Simulation summary

Pt diffusion along the Σ5 (310)[001] symmetric tilt grain boundary in fcc Cu
functional: DFT (PBEsol)
remark: the same calculation in r2SCAN missed its lab check
ΔE for moving the solute from its most stable bulk Cu site to the segregation site (negative = downhill): -0.37 eV